{"compound": "HfTeH2", "space_group": "R3m", "method": "r2SCAN meta-GGA", "Debye temperature derived from elastic moduli [K]": 361.2}
{"compound": "AlGa3AsP3", "space_group": "Pmm2", "method": "AM05", "E_f [eV atom⁻¹]": -0.41}